Simulation summary

methylated amorphous SiO2 (a model of SiOCH), with 2.8 Si-CH3 and 1.4 OH per nm², carrying the product of O-H* + Ru(C6H6)(chd) → O-Ru(C6H6)(chd·H)*, reaction Ru(C6H6)(chd·H)* + H2 → RuH(C6H6)(chd·H)* + H* (with that H on an atom that held the fragment), supercell area of 1.45 nm² by rev-vdW-DF2//r²SCAN+rVV10 (remark: not checked against measurements; a lower path may exist; one patch of a glass that a learned potential made; the slab may have a lower form) → activation barrier relative to the adsorbed state 1.26 eV, apparent barrier (transition state vs. separated reactants) 1.18 eV
(2×1) Si(100) with H on every dimer atom, one each, etch step (*Si)2(*SiH)SiH + HF(g) + NH3(g) → (*Si)2(*SiH)SiF + H2(g) + NH3(g) (HF replacing H, with NH3 as the proton's relay), cell area 1.18 nm² by HSE06-D3(BJ)//r²SCAN+rVV10 (remark: r2SCAN+rVV10 missed its lab check on barriers; a barrierless path may exist; a higher saddle may lie on the way; the saddle covers only a later part of the step) → E_a from the adsorbed state 0.60 eV, energy of the transition state relative to the isolated reactants -0.27 eV
clean TiN(100), reaction [C5H7O2]* + MoOF4 → F* + [C5H7O2]MoOF3* at a full inhibitor layer of acetylacetone (enol) (bound by Hacac → C5H7O2* + ½ H2; 3.4 per nm²), supercell area of 1.78 nm² by r²SCAN+rVV10 (remark: not checked against measurements; its electronic state is in doubt; the adsorbed precursor is ionized, so this holds only at about one per cell) → activation barrier relative to the adsorbed state 1.46 eV
otherwise H-covered Si(110), reaction Si2H5* + H* → SiH2* + SiH4(g) (elimination from an adsorbed fragment; the group's SiH3 leaves with the other site's H, and its Si atom bonds to that site) at two bonded surface atoms (Ge-Si2H5 and Ge-H), 1.25 nm² cell by rev-vdW-DF2//r²SCAN+rVV10 (remark: not checked against measurements; a lower path may exist) → E_a 2.38 eV, ΔE‡_rev (adsorbed products → TS) 1.06 eV
β-Si3N4(0001) with 6.0 NH2 and 6.0 NH per nm², reaction N-H* + SiH2(NHtBu)2 → N-SiH(NHtBu)2* + H2 (first ligand exchange), 1.50 nm² cell by RPBE//r²SCAN+rVV10 (remark: r2SCAN+rVV10 missed its lab check on barriers; a higher saddle may lie on the way) → activation energy E_a measured from the adsorbed state 1.74 eV, ΔE‡ relative to separated reactants 2.10 eV, ΔE‡_rev (adsorbed products → TS) 1.79 eV, overall ΔE‡ including the desorption step (greatest rise from any state to any that follows it) 2.10 eV
clean TiC(100), etch step NF3(g) → F (on 1 Ti) + NF2 (on 1 Ti) (NF3 breaking its N-F bond), cell area 1.21 nm² by r²SCAN+rVV10 (remark: not checked against measurements; a structure isn't fully relaxed; the path was followed in a higher electronic state) → E_a from the adsorbed state 0.24 eV, energy of the transition state relative to the isolated reactants -0.18 eV, E_b,rev 1.95 eV, highest overall barrier between any state and a later state on the energy profile 0.24 eV
dimer-reconstructed clean (100) surface of germanium, p(2×2) with buckled dimers, etch step CH3Cl(g) → CH3 (on 1 Ge) + Cl (on 1 Ge) (CH3Cl breaking its C-Cl bond), cell area 1.28 nm² by rev-vdW-DF2//r²SCAN+rVV10 (remark: not checked against measurements) → E_a from the adsorbed state 0.29 eV, energy of the transition state relative to the isolated reactants -0.15 eV, E_b,rev 1.86 eV, highest overall barrier between any state and a later state on the energy profile 0.29 eV
a-HfO2 slab with 6.7 surface OH per nm², reaction PhSH → SPh* + H* (by S-H scission; PhSH = benzenethiol), supercell area of 1.19 nm² by ωB97M-V//r²SCAN+rVV10 (remark: r2SCAN+rVV10 missed its lab check on barriers; one patch of a glass that a learned potential made) → activation barrier relative to the adsorbed state 0.21 eV, apparent barrier (transition state vs. separated reactants) -0.89 eV